Calculated properties

CdNaRbSe2 (space group I-4m2); PBEsol; C13 10.68 GPa; C33 32.33 GPa; C44 4.57 GPa; ν_VRH 0.304; longitudinal sound velocity vl (polycrystalline) 2.772 km/s; transverse wave speed cT in a polycrystalline solid 1.470 km/s
LiRuF6 (space group P312); BLYP; magnetic moment 0.38 Bohr magnetons per atom
Eu2O2Se (space group P-3m1), -3% uniaxial deformation along [11-20]; PBEsol+SOC; DOS within ~0.2 eV of EF 1.786 states/eV per atom; largest local spin magnetic moment μ_spin 6.060 Bohr magnetons; largest absolute orbital contribution to an atom's magnetic moment 0.951 Bohr magnetons
BAl4As5 (space group I-4); PBEsol; K0 81 GPa
Mo4CaBaO8 (space group Amm2), +3.6% [001] uniaxial strain, lateral dimensions fixed; PET-OMat-S (machine-learned potential) (remark: doubtful: it relaxed to a cell whose proportions differ from the given one's by over 8%); lowest zone-center optical phonon frequency (negative if imaginary) 63.50 cm-1
CaAuAs (space group P-6m2); MN12-SX; DOS within ~0.2 eV of EF 0.168 states/eV per atom; mean magnitude of the group velocity on the Fermi surface 4.960 10⁵ m/s
BaZrWO6 (space group P312); DD-RSH-CAM; calculated direct band gap 6.338 eV
CdAgCl3 (space group C2/m); r2SCAN; one-third of the trace of the high-frequency dielectric tensor 3.531; mean long-wavelength refractive index 1.879
Sr3PBr3 (space group Pm-3m); HSE06; calculated VBM–CBM gap 2.32 eV
zincblende HgSe, +1% equibiaxial strain in (110); Stillinger-Weber (force field); lowest zone-center optical phonon frequency (negative if imaginary) 213.6 cm-1
Bi2S2Te (space group I4/mmm); r2SCAN (remark: without LO-TO splitting); highest phonon wavenumber at q = 0 (without LO–TO splitting) 293 cm-1
In2AlTi6N3 (space group C2/m); SevenNet-0 (machine-learned potential); transverse wave speed cT in a polycrystalline solid 3.025 km/s; θD from elastic constants 418.2 K
GaNbF6 (space group P312), +1.6% equibiaxial strain in (0001); r2SCAN (remark: doubtful: it relaxed to a cell whose proportions differ from the given one's by over 8%; without LO-TO splitting); highest phonon wavenumber at q = 0 (without LO–TO splitting) 660 cm-1
YCaGe2 (space group Amm2); HSE06; DOS within ~0.2 eV of EF 0.444 states/eV per atom; mean magnitude of the group velocity on the Fermi surface 4.524 10⁵ m/s
Nb2GaInMg4N8 (space group Pm); r2SCAN+D3(BJ)-ATM (remark: doubtful: it includes the strain energy of another functional's geometry); E_form -1.00 eV per atom
Hg2Cd2MgTe5 (space group R3m); LC-ωPBE (remark: doubtful: differences from other cells or methods may come from unequal k-meshes, smearings or other settings); calculated VBM–CBM gap 6.85 eV
BiIn2Pt4Ti4Sb (space group I-4); PET-MAD-S 1.6+D3(BJ) (machine-learned potential); transverse wave speed cT in a polycrystalline solid 2.163 km/s; θD from elastic constants 267.0 K
Hg3SSe2 (space group P3m1), at 4 GPa; r2SCAN+D4; volume 26.3 A^3/atom
RhScH6 (space group R-3m); r2SCAN; volume 7.3 A^3/atom
Al4GaN2As3 (space group R3m), +0.75% equibiaxial strain in (0001); PBEsol; DOS within ~0.2 eV of EF 0.065 states/eV per atom; E_strained − E_unstrained 1.038 meV per atom; mean biaxial stress (tension positive) 1.290 GPa
SnTiS2Se2 (space group Pm); optB88-vdW (remark: doubtful: it includes the strain energy of another functional's geometry); E_form -0.82 eV per atom
YTlTe2 (space group R3m); HISS; calculated VBM–CBM gap 1.28 eV
PdFe2NbTi2 (space group I4/mmm); GAM; calculated VBM–CBM gap 0.00 eV
CdZnGeSiAs4 (space group I-4); r2SCAN+rVV10; E_form -0.13 eV per atom